Computed values

vdW-DF-C09 gives lead replacing aluminum (Pb_Al) (next to 2 Al and 6 Au) in La₂Au₇Al₃ (space group P2/m, monoclinic) (1 in 6) a DOS near EF (about ±0.4 eV) of 0.437 states/eV per atom.

OFR2 gives silver replacing zinc (Ag_Zn) in Ni₆Zn₂C (space group Fm3̄m, cubic) (1 in 8) (remark: doubtful) a DOS near EF (about ±0.4 eV) of 0.653 states/eV per atom.

PBEsol gives gallium replacing aluminum (Ga_Al) in triiron aluminide (space group I4/mmm, tetragonal) (1 in 8) a DOS near EF (about ±0.4 eV) of 1.006 states/eV per atom, a spin polarization P close to the Fermi level of -24.85 %, a net μ_spin per cell of 45.99 μ_B and a maximum spin magnetic moment on a single atom of 2.373 μ_B.

optB88-vdW predicts that a neutral vacancy on the titanium sublattice (V_Ti) (next to 8 Ti) in Ti₃Ag₂ (space group I4/mmm, tetragonal) (25-atom cell) has a DOS near EF (about ±0.4 eV) of 1.011 states/eV per atom.

MGGAC predicts that Pd₂Te₃ (space group R3̄m, rhombohedral) has a DOS near EF (about ±0.4 eV) of 0.531 states/eV per atom.

LDA predicts that Sc₄IrCuAuIn (space group P2/m, monoclinic) has a DOS near EF (about ±0.4 eV) of 0.672 states/eV per atom.

r²SCAN+SOC predicts that neutral interstitial carbon (Cᵢ) in Y₅CN₄ (space group R3̄m, rhombohedral) (30-atom cell) has a DOS near EF (about ±0.4 eV) of 0.104 states/eV per atom.

HISS gives Se substituting for N (next to 3 Hf and 3 Zr) in Hf3Zr4TiN8 (space group R-3m) (1 in 16) a DOS near EF (about ±0.4 eV) of 0.275 states/eV per atom.

HSE06 predicts that a neutral Co-on-Ru antisite (site 1 of 4) in Ru7CoAl8 (space group Cmmm) (32-atom cell) has a DOS near EF (about ±0.4 eV) of 0.488 states/eV per atom.

HSE06 gives TiNb (space group I4/mmm, tetragonal) a DOS near EF (about ±0.4 eV) of 1.291 states/eV per atom.

r2SCAN predicts that MoSi₇C₈ (space group I4̄m2, tetragonal) has a DOS near EF (about ±0.4 eV) of 0.072 states/eV per atom, a spin polarization P close to the Fermi level of 52.75 % and a maximum spin magnetic moment on a single atom of 1.106 μ_B.

optB88-vdW gives cobalt replacing nickel (Co_Ni) (site 2 of 2) in Pd₅Ni₃ (space group P4/mmm, tetragonal) (16.7% Co) a DOS near EF (about ±0.4 eV) of 1.453 states/eV per atom, a spin polarization P close to the Fermi level of -53.75 %, a net μ_spin per cell of 9.127 μ_B and a maximum spin magnetic moment on a single atom of 2.000 μ_B.

r²SCAN+SOC predicts that Ti₃TaNb₂GeSi₂ (space group Amm2, orthorhombic) has a DOS near EF (about ±0.4 eV) of 0.733 states/eV per atom.

GAM gives tin replacing magnesium (Sn_Mg) (14-fold site) in Mg₄Rh₂AuCu (space group R3̄m, rhombohedral) (1 in 16) a DOS near EF (about ±0.4 eV) of 0.419 states/eV per atom.

PBEsol predicts that Fe₁₃Co₃ (space group P4/mmm, tetragonal) has a DOS near EF (about ±0.4 eV) of 0.800 states/eV per atom, a spin polarization P close to the Fermi level of 16.21 % and a maximum spin magnetic moment on a single atom of 2.496 μ_B.

LDA gives V₂Ta₃Nb₂C₇ (space group R3m, rhombohedral) a DOS near EF (about ±0.4 eV) of 0.405 states/eV per atom.